Compound & Symmetry & System & Functional & Remark & Result \\
\hline
FeCoZn & I4mm, No. 107 & - & PET-OMat-S (machine-learned potential) & - & lowest ω_opt(Γ) (< 0 if imaginary) 199.0 cm^-1 \\
WMo2Se3Te3 & - & neutral Te-on-Se antisite defect (Te_{Se}) (next to 3 Mo) in a sheet, 27-atom host supercell & HSE06 & - & computed widest gap in the density of states around EF 1.795 eV; computed energy separation between the highest filled and lowest empty states 1.795 eV \\
Mo7Ni & Im-3m, No. 229 & Pd-for-Ni substitution (Pd_{Ni}), 1 out of 4 & PBEsol & - & DOS within ~0.4 eV of EF 0.901 states/eV per atom \\
TaSe2 & P-6m2, No. 187 & Re-for-Ta substitution (Re_{Ta}) (site 3 of 3), 1 out of 12 & HSE06+D3(BJ) & - & energy of substitution 0.9 eV \\
InAl3Te4 & P63mc & As substituting for Te (site 1 of 4), 1 in 24 & LDA & doubtful: the moment doesn't fit the electron count, so bands are partly filled on this k-mesh & M_tot per cell 0.556 Bohr magnetons; maximum atom-resolved spin moment 0.128 Bohr magnetons \\
TiS2I2 & C2/m, No. 12 & - & HSE12s & - & computed min. direct gap 1.764 eV \\
Hg2ZnSe3 & P3m1, No. 156 & - & HSE06 & - & computed widest gap in the density of states around EF 0.363 eV; computed energy separation between the highest filled and lowest empty states 0.363 eV \\
KAlSe2 & C2/c & - & HSE06 & - & computed electronic band gap 3.7 eV \\